DFT results

K$_{2}$Sr$_{14}$Ge$_{3}$Te$_{9}$ (space group No. 1), neutral Te-site vacancy, tellurium chemical potential at its upper limit by r2SCAN+rVV10 => energy of formation 4.5 eV
Ni$_{2}$GeSb (space group No. 59) by r²SCAN => atomic volume 15 Å³/atom
BaTmCuS3 (space group Pnma) by r²SCAN (remark: another defect is cheaper) => energy cost of the most favourable interchange of two atoms of different species 2.20 eV
calcium zinc aluminum telluride Ca$_{3}$Zn$_{3}$Al$_{10}$Te$_{20}$ (space group No. 1) by HSE06 => computed band gap 2.1 eV